Calculated properties

crystal	symmetry	system	method	result
Ti2W10Al3Cu	Fmm2	+1.5% biaxial strain in the (001) plane	DFT-PBEsol	calculated E$_{gap}$ 0.00 eV
MnGa$_2$Al$_6$	P$\bar{6}$2m	ordering with P$\bar{6}$2m symmetry, 0% of pairs unlike	SOGGA	average DOS within approximately ±0.4 eV of the Fermi level 0.413 states/eV per atom
Mg$_2$Cd$_3$S$_5$	I$\bar{4}$m2	-	DFT-PBEsol	elastic constant C$_{33}$ 69.96 GPa; elastic constant C$_{44}$ 26.39 GPa; ν$_{VRH}$ 0.365; longitudinal acoustic velocity (polycrystalline average) 4.674 km s⁻¹; aggregate shear-wave velocity V$_S$ 2.155 km s⁻¹; Debye temperature from elastic constants 251.3 K
ZrTi$_3$Si$_3$Ge	Pm	+5.4% [100]/[010] shear strain	DFT-HSE06	calculated E$_{gap}$ 0.00 eV